Calculated properties

compound & space group & method & energy of formation [eV per atom] \\
\hline
RhCo2 & P-3m1 & SevenNet-0 (machine-learned potential) & 0.05 \\